Calculated properties

With r²SCAN, we obtain for an O atom (bonded to 2 In and 1 Zn; 3.16 Å from the defect) at interstitial H (charge +1; as a hydroxyl; nearest metals Ga at 2.5 Å, Ga at 2.6 Å, In at 2.6 Å, In at 2.7 Å and In at 2.7 Å) in non-crystalline InGaZnO4 formed by cooling at 3 kelvin per picosecond (remark: such values missed their lab check; a learned potential made the glass) an oxygen-17 quadrupolar coupling C_Q of 4.40 MHz and a η (EFG) of 0.85.